With r2SCAN with spin–orbit coupling, we obtain for FrIF2 in R-3m, no. 166 a spin splitting ΔEVB of 0.00 meV, a valence-band linear Rashba/Dresselhaus spin-splitting coefficient of 0.00 eV Å, a spin-splitting energy ΔE (CB) of 0.00 meV and a conduction-band spin-splitting constant α of 0.00 eV Å. Calculations on crawfordite (Na3Sr(CO3)(PO4)) with r2SCAN with spin–orbit coupling yield a spin splitting ΔEVB of 0.00 meV and a spin-splitting energy ΔE (CB) of 0.00 meV. With r2SCAN with spin–orbit coupling, we obtain for Ca2BeSi2O7 in P-421m, no. 113 a spin splitting ΔEVB of 1 meV and a spin-splitting energy ΔE (CB) of 0.00 meV. With r2SCAN with spin–orbit coupling, we obtain for KAc(SO4)2 in P-1, no. 2 a spin splitting ΔEVB of 0.00 meV, a valence-band linear Rashba/Dresselhaus spin-splitting coefficient of 0.00 eV Å, a spin-splitting energy ΔE (CB) of 0.00 meV and a conduction-band spin-splitting constant α of 0.00 eV Å. With r2SCAN with spin–orbit coupling, we obtain for Ag2Se in P4/nmm a spin splitting ΔEVB of 0.00 meV, a valence-band linear Rashba/Dresselhaus spin-splitting coefficient of 0.00 eV Å, a spin-splitting energy ΔE (CB) of 0.00 meV and a conduction-band spin-splitting constant α of 0.00 eV Å. Calculations on Na3TlCl6 in C2, no. 5 with r2SCAN with spin–orbit coupling yield a spin splitting ΔEVB of 0.00 meV and a spin-splitting energy ΔE (CB) of 0.00 meV. Calculations on BaUO2(PO4)F in P21/c with r2SCAN with spin–orbit coupling yield a spin splitting ΔEVB of 0.00 meV, a valence-band linear Rashba/Dresselhaus spin-splitting coefficient of 0.00 eV Å, a spin-splitting energy ΔE (CB) of 0.00 meV and a conduction-band spin-splitting constant α of 0.00 eV Å. With r2SCAN with spin–orbit coupling, we obtain for defect chalcopyrite CdAl2S4 in I-4 a spin splitting ΔEVB of 4 meV and a spin-splitting energy ΔE (CB) of 0.00 meV. Calculations on Nb3SeI4Cl3 in P3m1, no. 156 with r2SCAN with spin–orbit coupling yield a spin splitting ΔEVB of 0.00 meV, a spin-splitting energy ΔE (CB) of 0.00 meV and a conduction-band spin-splitting constant α of 0.05 eV Å. With r2SCAN with spin–orbit coupling, we obtain for BaAg2Te2 in P-1, no. 2 a spin splitting ΔEVB of 0.00 meV, a valence-band linear Rashba/Dresselhaus spin-splitting coefficient of 0.00 eV Å, a spin-splitting energy ΔE (CB) of 0.00 meV and a conduction-band spin-splitting constant α of 0.00 eV Å. Calculations on BaCaSc2F10 in I4/mmm, no. 139 with r2SCAN with spin–orbit coupling yield a spin splitting ΔEVB of 0.00 meV, a valence-band linear Rashba/Dresselhaus spin-splitting coefficient of 0.00 eV Å, a spin-splitting energy ΔE (CB) of 0.00 meV and a conduction-band spin-splitting constant α of 0.00 eV Å. Calculations on C18H10Cl2N2O in P-1 with r2SCAN with spin–orbit coupling yield a spin splitting ΔEVB of 0.00 meV, a valence-band linear Rashba/Dresselhaus spin-splitting coefficient of 0.00 eV Å, a spin-splitting energy ΔE (CB) of 0.00 meV and a conduction-band spin-splitting constant α of 0.00 eV Å. With r2SCAN with spin–orbit coupling, we obtain for Cs2Sn3Sb2S10 in P21/c, no. 14 a spin splitting ΔEVB of 0.00 meV, a valence-band linear Rashba/Dresselhaus spin-splitting coefficient of 0.00 eV Å, a spin-splitting energy ΔE (CB) of 0.00 meV and a conduction-band spin-splitting constant α of 0.00 eV Å. Calculations on C20H22N4O6S2 in P-1, no. 2 with r2SCAN with spin–orbit coupling yield a spin splitting ΔEVB of 0.00 meV, a valence-band linear Rashba/Dresselhaus spin-splitting coefficient of 0.00 eV Å, a spin-splitting energy ΔE (CB) of 0.00 meV and a conduction-band spin-splitting constant α of 0.00 eV Å. With r2SCAN with spin–orbit coupling, we obtain for Ba3Nb2S9 in P21/c, no. 14 a spin splitting ΔEVB of 0.00 meV, a valence-band linear Rashba/Dresselhaus spin-splitting coefficient of 0.00 eV Å, a spin-splitting energy ΔE (CB) of 0.00 meV and a conduction-band spin-splitting constant α of 0.00 eV Å. Calculations on AlSnTaO6 in P-31c with r2SCAN with spin–orbit coupling yield a spin splitting ΔEVB of 0.00 meV, a valence-band linear Rashba/Dresselhaus spin-splitting coefficient of 0.00 eV Å, a spin-splitting energy ΔE (CB) of 0.00 meV and a conduction-band spin-splitting constant α of 0.00 eV Å. Calculations on Ca2AcCuS4 in Cmcm, no. 63 with r2SCAN with spin–orbit coupling yield a spin splitting ΔEVB of 0.00 meV, a valence-band linear Rashba/Dresselhaus spin-splitting coefficient of 0.00 eV Å, a spin-splitting energy ΔE (CB) of 0.00 meV and a conduction-band spin-splitting constant α of 0.00 eV Å. Calculations on CsPbRhF6 in Imma, no. 74 with r2SCAN with spin–orbit coupling yield a spin splitting ΔEVB of 0.00 meV, a valence-band linear Rashba/Dresselhaus spin-splitting coefficient of 0.00 eV Å, a spin-splitting energy ΔE (CB) of 0.00 meV and a conduction-band spin-splitting constant α of 0.00 eV Å. Calculations on C26H22Br2N2O2 in P-1 with r2SCAN with spin–orbit coupling yield a spin splitting ΔEVB of 0.00 meV, a valence-band linear Rashba/Dresselhaus spin-splitting coefficient of 0.00 eV Å, a spin-splitting energy ΔE (CB) of 0.00 meV and a conduction-band spin-splitting constant α of 0.00 eV Å. Calculations on Cs2CdSnF6 in P4/mmm, no. 123 with r2SCAN with spin–orbit coupling yield a spin splitting ΔEVB of 0.00 meV, a valence-band linear Rashba/Dresselhaus spin-splitting coefficient of 0.00 eV Å, a spin-splitting energy ΔE (CB) of 0.00 meV and a conduction-band spin-splitting constant α of 0.00 eV Å. With r2SCAN with spin–orbit coupling, we obtain for AgCdTeBr in R3m, no. 160 a spin splitting ΔEVB of 0.00 meV, a spin-splitting energy ΔE (CB) of 0.00 meV and a conduction-band spin-splitting constant α of 0.08 eV Å. Calculations on Na2Sr2MoO6 in C2/m, no. 12 with r2SCAN with spin–orbit coupling yield a spin splitting ΔEVB of 0.00 meV, a valence-band linear Rashba/Dresselhaus spin-splitting coefficient of 0.00 eV Å, a spin-splitting energy ΔE (CB) of 0.00 meV and a conduction-band spin-splitting constant α of 0.00 eV Å. With r2SCAN with spin–orbit coupling, we obtain for Ge4SeS3 in Pm, no. 6 a spin splitting ΔEVB of 32 meV and a spin-splitting energy ΔE (CB) of 1 meV. Calculations on Mg3Si4O10(O2) in Cc, no. 9 with r2SCAN with spin–orbit coupling yield a spin splitting ΔEVB of 0.00 meV and a spin-splitting energy ΔE (CB) of 0.00 meV.